DFT results

## PdKCsH4(100) surface in I-4m2, #119, 15.2 Å thick layer
PET-MAD-S 1.6 (machine-learned potential) results
surface energy: 0.17 J m⁻²

## WTa2Zr2C5 in C2/m, #12, neutral H at an interstitial site, supercell size: 30 atoms
HSE12s results
electronic density of states near the Fermi level (within about 0.4 eV): 0.237 states/eV per atom

## Co5NbSc4 in P4/mmm, #123
PET-OMat-S (machine-learned potential) results
bulk elastic modulus: 117 GPa

## HPbSeBr in C2/m, #12, I atom occupying a Br lattice site, substitution level 1/6
rVV10 results
ΔE_sub: 0.31 eV